a-HfO2-coated a-SiO2, Hf atom (bonded to 5 O at 1.96 to 2.31 Å and 1 Hf at 3.63 Å; 2.1 Å from the defect's centre; 0.9 Å into the amorphous HfO2 from the interface) at an O vacancy (charge 0; 2.7 Å into the amorphous HfO2 from the interface) in a stack by PBEsol ΔSCF on HSE06 geometries (remark: atoms' shifts narrowly missed their lab check; one small model of the interface; the frozen core made Hf's shifts 21% too large in test molecules) -> core-level Hf 4f binding-energy shift (relative to the mean line inside the amorphous HfO2 without the defect) -0.64 eV, initial-state part of the Hf 4f shift (relative to the mean line inside the amorphous HfO2 without the defect) -0.35 eV, final-state (screening) part of the Hf 4f shift (relative to the mean line inside the amorphous HfO2 without the defect) -0.29 eV